* Ni₂Si (Pnma, #62), B trapped at a vacancy of Si: r²SCAN (remark: not checked against measurements) base-10 logarithm of the number of vacancies per host atom needed to bind half of the boron atoms at 100 °C -40.9, base-10 logarithm of the number of vacancies per host atom needed to bind half of the boron atoms at 400 °C -23.0, base-10 logarithm of the number of vacancies per host atom needed to bind half of the boron atoms at 800 °C -14.7